{"formula": "La₂OSe₂", "sg": "Cmc2₁, orthorhombic", "xc": "HSE06", "computed lowest direct bandgap [eV]": 2.98, "computed band gap in the presence of spin-orbit coupling [eV]": 2.71}
{"formula": "RbHg2MnBr8", "sg": "P-1", "xc": "HSE06", "computed lowest direct bandgap [eV]": 1.37, "computed band gap in the presence of spin-orbit coupling [eV]": 1.17}
{"formula": "Na₃LiTcO₅", "sg": "P-1, triclinic", "xc": "HSE06", "computed lowest direct bandgap [eV]": 1.89}
{"formula": "Ba(OH)Br", "sg": "P63mc", "xc": "HSE06", "computed lowest direct bandgap [eV]": 5.84, "computed band gap in the presence of spin-orbit coupling [eV]": 5.68, "computed lowest direct energy gap with spin–orbit effects [eV]": 5.68}